Computed values

AlH2(N(CH3)3)(ads) → AlH2(ads) + N(CH3)3(ads) on CoAl(110) (Al/Co-terminated) by r²SCAN+rVV10//rev-vdW-DF2 (remark: this method puts whole depositions too far uphill; the slab's lower magnetic state isn't used) -> ΔE of reaction with adsorbates at infinite separation 0.50 eV